First-principles data

We ran MACE-MPA-0 (machine-learned potential) on Sc2Ge2S7 [C2/m] and found that its volume is 24.0 Å³ per atom.